{"formula": "VW2C2N", "sg": "Amm2", "xc": "vdW-DF-cx", "computed bandgap [eV]": 0.00}
{"formula": "SnZn4Se5", "sg": "I-4", "xc": "AM05", "remark": "doubtful: it includes the strain energy of another functional's geometry", "formation energy per atom [eV per atom]": -0.52}
{"formula": "SnCdHg3S5", "sg": "R3m", "xc": "DFT (PBEsol)", "average volume per atom [Å3/atom]": 26.5}
{"formula": "NaTlSe2", "sg": "P-6m2", "xc": "DFT (PBEsol)", "average volume per atom [Å3/atom]": 27.9}
{"formula": "SrPbHg2O2S2", "sg": "P3m1", "xc": "rVV10", "average volume per atom [Å3/atom]": 22.7}
{"formula": "IrCuAl2", "sg": "P-6m2", "xc": "r2SCAN meta-GGA", "lowest optical-branch frequency at the BZ center (negative for an imaginary mode) [1/cm]": 84.72, "ab-plane electron-phonon resistivity at 300 K [μΩ-cm]": 23.50, "c-axis ρ_e-ph at 300 K [μΩ-cm]": 11.59, "EPC constant λ": 0.685, "electron MFP at 300 K [nm]": 5.464}
{"formula": "CaLa2Ir", "sg": "R3m", "case": "at 2 GPa", "xc": "HSE06 hybrid DFT", "lowest optical-branch frequency at the BZ center (negative for an imaginary mode) [1/cm]": 60.30}
{"formula": "aluminum phosphide", "sg": "P42/mnm", "case": "-1.5% (100) biaxial strain", "xc": "DFT-LDA", "lowest optical-branch frequency at the BZ center (negative for an imaginary mode) [1/cm]": 45.18, "one-third of the trace of the high-frequency dielectric tensor": 8.179, "long-wavelength refractive index n_∞ averaged over polarisation directions": 2.860, "measured": "unstrained AlP (F-43m): refractive index 3.03 (near the band-gap wavelength); unstrained AlP (cubic, F-43m): electronic permittivity 7.4"}